GeTiO4 (P312); LDA+U; atomic volume: 19 Å³ per atom
tetragonal Fe₂LaSi₂(100) surface (I4/mmm, no. 139), 6.1 Å thin film; LDA (remark: doubtful); work function Φ: 4.1 eV